DFT results

Cs2Te4O9 [I-42d] was studied in r2SCAN (remark: without LO-TO splitting), where its top optical phonon equals 791 cm⁻¹.